DFT results

Crystal; Space group; System; Theory; Remark; Emission width at 0 K (electron capture at charge 0) [eV]
monoclinic HfO2; P21/c; Ti on Hf's site, net spin 0 μB at charge 0 and 1 μB at charge -1; DD-r2SCAN; such values missed their lab check; 0.61